DFT results

Ag2Cu7 (Immm, No. 71) was studied in PBEsol, where its atomic volume equals 12.6 Å³ per atom.
Within MACE-MPA-0+D3(BJ) (machine-learned potential), Bi2Te2O7 (C2/m, No. 12) is found to have an atomic volume of 16.0 Å³ per atom.
TaTi2Fe3As3 (Amm2, No. 38) was studied in PBEsol, where its atomic volume equals 13.2 Å³ per atom.
Within r2SCAN+D3(BJ), Ta8SeS3 (I4mm, No. 107) is found to have an atomic volume of 17.3 Å³ per atom.
Nb2Pd2Pt (Cmcm, No. 63) was studied in PBEsol, where its atomic volume equals 15.6 Å³ per atom.
PdPtBi2 (P-3m1) was studied in PBEsol, where its atomic volume equals 22.4 Å³ per atom.
Within r2SCAN, Pd5Te (Cmmm, No. 65) is found to have an atomic volume of 16.0 Å³ per atom.
Within PBEsol, SrZn3 (Pmmn, No. 59) is found to have an atomic volume of 21.4 Å³ per atom.
Te5S (P1, No. 1) was studied in rVV10, where its atomic volume equals 33.5 Å³ per atom.
Within SevenNet-l3i5 (machine-learned potential), FeCoPt2 (I4/mmm, No. 139) is found to have an atomic volume of 13.7 Å³ per atom.
SrPbTi6O14 (Pm) was studied in r2SCAN, where its atomic volume equals 12.2 Å³ per atom.
Within PET-OMat-S+D3(BJ) (machine-learned potential), Ba2PbBr3I3 (P-62m, No. 189) is found to have an atomic volume of 35.0 Å³ per atom.
TiRh2Sn (Immm) was studied in optB88-vdW, where its atomic volume equals 15.8 Å³ per atom.
Within r2SCAN, Be2Ge2PSbAs2 (P1, No. 1) is found to have an atomic volume of 20.5 Å³ per atom.
Cd2ZnSeTe2 (Cm, No. 8) was studied in PBEsol, where its atomic volume equals 29.7 Å³ per atom.
La2Pt8NiPd (P-6m2, No. 187) was studied in r2SCAN-L, where its atomic volume equals 18.6 Å³ per atom.